Simulation summary

compound	space group	method	volume [Å³ per atom]
orthorhombic Ta-Mo-W compound TaMo5W3	Imm2	DFT (PBEsol)	15.6
orthorhombic V-Zn-Hg-Ga compound V2Zn3HgGa2	Fmmm	DFT (PBEsol)	14.5
monoclinic ZnCdSi2As4	C2	hybrid DFT (HSE06)	22.8
Zn2HgIn3P3S3	Cm	DFT (PBEsol)	23.4
WPt2	Cmcm	DFT (PBEsol)	15.0
orthorhombic aluminum monoxide	Immm	DFT (PBEsol)	12.5
Zr4SiC2	Cmcm	vdW-DF3-opt2	16.0
rhombohedral cesium tin mercury bromide Cs2SnHgBr6	R-3	hybrid DFT (HSE06)	37.5
rhombohedral Ru-Pt-Al compound Ru3PtAl4	R-3m	DFT (PBEsol)	13.3
tetragonal barium scandium arsenide BaSc2As2	I4/mmm	PET-OMat-S (machine-learned potential)	27.3
Ba4Pd4LiAg3Zn4	R3m	r2SCAN+D3(BJ)-ATM	24.3
orthorhombic Sr-Pd-Zn compound SrPdZn	Pnma	DFT (PBEsol)	21.5
TaVCrC2	R3m	DFT (PBEsol)	10.5
monoclinic CdGeBr4	C2/m	rev-vdW-DF2	29.4
orthorhombic ordered Cd0.75Hg0.25S	Amm2	DFT (PBEsol)	26.3
trigonal MgCd2STe2	P3m1	DFT (PBEsol)	30.5